Calculated properties

* amorphous indium gallium zinc oxide with an atomic ratio of In:Ga:Zn = 3:1:2, O atom (of those within 4 Å) whose 1s level changes most at an O vacancy (charge +2): r2SCAN with half a core hole (remark: such values missed their lab check; a learned potential made the glass; some sites include a lasting rearrangement of the glass) shift of the centroid of the O K-edge absorption (relative to the same atom without the defect, mean over 16 sites) -0.06 eV, shift of the centroid of the O K-edge absorption (relative to the same atom without the defect, lowest of 16 sites) -0.39 eV, shift of the centroid of the O K-edge absorption (relative to the same atom without the defect, highest of 16 sites) 0.43 eV, scatter (1σ) of the shift of the centroid of the O K-edge absorption (over 16 sites) 0.21 eV
* amorphous indium gallium zinc oxide with an atomic ratio of In:Ga:Zn = 1:2:1, O atom (of those within 4 Å) whose 1s level changes most at an O vacancy (charge +2): r2SCAN with half a core hole (remark: such values missed their lab check; a learned potential made the glass; some sites include a lasting rearrangement of the glass) shift of the centroid of the O K-edge absorption (relative to the same atom without the defect, mean over 16 sites) -0.10 eV, shift of the centroid of the O K-edge absorption (relative to the same atom without the defect, lowest of 16 sites) -0.67 eV, shift of the centroid of the O K-edge absorption (relative to the same atom without the defect, highest of 16 sites) 0.84 eV, scatter (1σ) of the shift of the centroid of the O K-edge absorption (over 16 sites) 0.35 eV
* a-InZnO (In:Zn = 1:1), hydroxyl's O at interstitial H (charge +1): LAK with a full core hole on r2SCAN geometries (remark: such values missed their lab check; a learned potential made the glass; some sites aren't minima in HSE06; most sites include a lasting rearrangement of the glass) shift of the centroid of the O K-edge absorption (relative to the same atom without the defect, mean over 15 sites) 1.07 eV, shift of the centroid of the O K-edge absorption (relative to the same atom without the defect, lowest of 15 sites) 0.74 eV, shift of the centroid of the O K-edge absorption (relative to the same atom without the defect, highest of 15 sites) 1.67 eV, scatter (1σ) of the shift of the centroid of the O K-edge absorption (over 15 sites) 0.27 eV, shift of the centroid of the O K-edge absorption (relative to the same atom without the defect, mean over the 5 sites where it's bonded to 2 In and 1 Zn) 1.12 eV, shift of the centroid of the O K-edge absorption (relative to the same atom without the defect, mean over the 4 sites where it's bonded to 3 In) 1.12 eV
* amorphous In-Ga-Zn oxide (In:Ga:Zn = 2:1:1), O atom (of those within 4 Å) whose 1s level changes most at an O vacancy (charge +2): r2SCAN with half a core hole (remark: such values missed their lab check; a learned potential made the glass; some sites aren't minima in HSE06; some sites include a lasting rearrangement of the glass) shift of the centroid of the O K-edge absorption (relative to the same atom without the defect, mean over 16 sites) -0.08 eV, shift of the centroid of the O K-edge absorption (relative to the same atom without the defect, lowest of 16 sites) -0.55 eV, shift of the centroid of the O K-edge absorption (relative to the same atom without the defect, highest of 16 sites) 0.62 eV, scatter (1σ) of the shift of the centroid of the O K-edge absorption (over 16 sites) 0.30 eV
* amorphous In-Ga-Zn oxide (In:Ga:Zn = 2:1:2), O atom (of those within 4 Å) whose 1s level changes most at an O vacancy (charge +2): r2SCAN with a full core hole (remark: such values missed their lab check; a learned potential made the glass; some sites include a lasting rearrangement of the glass) shift of the centroid of the O K-edge absorption (relative to the same atom without the defect, mean over 16 sites) -0.05 eV, shift of the centroid of the O K-edge absorption (relative to the same atom without the defect, lowest of 16 sites) -0.65 eV, shift of the centroid of the O K-edge absorption (relative to the same atom without the defect, highest of 16 sites) 0.28 eV, scatter (1σ) of the shift of the centroid of the O K-edge absorption (over 16 sites) 0.24 eV
* amorphous In-Ga oxide (In:Ga = 3:1), hydroxyl's O at interstitial H (charge +1): r2SCAN with half a core hole (remark: such values missed their lab check; a learned potential made the glass; some sites aren't minima in HSE06; some sites include a lasting rearrangement of the glass) shift of the centroid of the O K-edge absorption (relative to the same atom without the defect, mean over 16 sites) 1.46 eV, shift of the centroid of the O K-edge absorption (relative to the same atom without the defect, lowest of 16 sites) 1.17 eV, shift of the centroid of the O K-edge absorption (relative to the same atom without the defect, highest of 16 sites) 2.02 eV, scatter (1σ) of the shift of the centroid of the O K-edge absorption (over 16 sites) 0.23 eV, shift of the centroid of the O K-edge absorption (relative to the same atom without the defect, mean over the 4 sites where it's bonded to 2 In and 1 Ga) 1.36 eV, shift of the centroid of the O K-edge absorption (relative to the same atom without the defect, mean over the 9 sites where it's bonded to 3 In) 1.52 eV